Calculated properties

rhombohedral CsBrF6 [R-3m, No. 166], (11-20) surface plane, t_film = 5.8 Å; HSE; ionisation energy: 8.92 eV
rhombohedral KBiSSe [R3m, No. 160], (11-20) surface plane, t_film = 8.3 Å; HSE; ionisation energy: 4.84 eV